Computed values

We ran r2SCAN+D3(BJ) on Pt5Se6Te4 (space group P3m1) and found that its E_form is -0.4 eV/atom.

When CaAg2SiSTe3 (space group Cm) is calculated with MACE-MPA-0 (machine-learned potential), the softest optical mode frequency at q = 0 (negative if unstable) is 25.56 cm⁻¹.

We ran DFT-HSE06 on In2S (space group Cmcm) (-3% biaxial strain in the (001) plane) (remark: without LO-TO splitting) and found that its top zone-centre optical mode is 187 cm⁻¹.

When K2BaMo2O8 (space group R-3m) is calculated with WC, the E_form is -2.5 eV/atom.